Simulation summary

crystal & symmetry & method & other spins edge below the valence band top [eV] & other spins edge above the conduction band bottom [eV] \\
\hline
C12H12NaO12Yb & C2221 & r2SCAN+rVV10 & 0.00 & 2.43 \\
triclinic Ti$_3$Cr$_3$Fe$_2$Li$_4$O$_{16}$ & No. 1 & r2SCAN+U & 0.75 & 1.73 \\
trigonal NpFeI$_6$ & No. 162 & r2SCAN+U+rVV10 & 0.07 & 0.82 \\
triclinic SrCrP$_2$O$_8$ & No. 2 & r2SCAN+U & 0.18 & 1.91 \\
monoclinic FeF$_2$ & No. 12 & r2SCAN+U & 0.12 & 0.20 \\
rhombohedral NpTlNa$_2$Br$_6$ & No. 146 & r2SCAN+U & 0.88 & 0.74 \\
monoclinic Ca$_2$Cu(AsO$_4$)$_2$·2H$_2$O & No. 14 & r2SCAN+U & 0.01 & 1.74 \\
CeLiCs$_2$Br$_6$ elpasolite & - & r2SCAN+U & 1.33 & 0.89 \\